Simulation summary

At the r2SCAN meta-GGA level, KPt2Be2 (I4/mmm) shows an E_f of -0.4 eV atom⁻¹.
According to r2SCAN meta-GGA, a Sc2Tc3Ru(11-20) slab (P6_3/mmc) has a surface energy γ of 2.4 J/m^2.
At the GGA-PBEsol level, a MoTc2Si(001) slab (P4/mmm) shows a workfunction of 4.8 eV.
At the r2SCAN meta-GGA level, MgSc3CO3 (Pm-3m) shows a smallest principal value of ħω_p of 4.13 eV, a second-largest principal plasma energy ħω_p as a fraction of the largest of 1, an α_sol (flat surface) of 57 %, a visible light transmittance of a film 200 nm thick of 9 %, a −Re(ε)/Im(ε) at a wavelength of 555 nm of 0.00 and a 555 nm reflectivity of 10 %.